Computed values

When a hydroxyl's O at interstitial H (charge +1) in amorphous InGaZnO4 (cooled at 270 K/ps) is calculated with r2SCAN ΔSCF (remark: a learned potential made the glass; without the cell's charged background, about 0.2 eV higher per unit of positive charge; some sites include a lasting rearrangement of the glass), the mean O 1s binding energy of 32 sites minus that of all O atoms in the defect-free film is 1.58 eV, the O 1s chemical shift with respect to the average O 1s binding energy in the defect-free film, lowest of 32 sites is 0.35 eV, the XPS binding-energy shift of O 1s from the oxygen average in the defect-free film (highest value among 32 sites) is 2.48 eV, the ΔBE(O 1s) vs. the defect-free film's O mean, avg. of the 6 sites bonded to 2 In + 1 Zn is 1.43 eV, the ΔBE(O 1s) vs. the defect-free film's O mean, avg. of the 4 sites bonded to 1 In + 1 Ga is 1.74 eV and the ΔEB(O 1s) relative to the O average in the defect-free film (mean of the 6 sites coordinated to 1 In, 1 Ga and 1 Zn) is 1.78 eV.